DFT results

Formula  Space group  Case  Functional  Remark  Seebeck coefficient at 300 K and a carrier concentration of 1e+18 cm⁻³ [μV K⁻¹]  Seebeck coefficient at 300 K and a carrier concentration of 1e+19 cm⁻³ [μV K⁻¹]  Seebeck coefficient at 300 K and a carrier concentration of 1e+20 cm⁻³ [μV K⁻¹]
Ag<sub>2</sub>GeSeS<sub>2</sub>  Cmc2<sub>1</sub>  electrons in the conduction band  r²SCAN + spin-orbit coupling  The undoped crystal's own electrons and holes change the coefficient by 10 μV/K or more up to 10¹⁸ per cm³ at 900 K, and the second set's often at heavier doping and lower temperature too. Those values hang on the gap, and on giving electrons and holes the same relaxation time. r2SCAN usually makes a gap too narrow. HSE06 gives these bands a gap of 1.45 eV  -256  -97  -28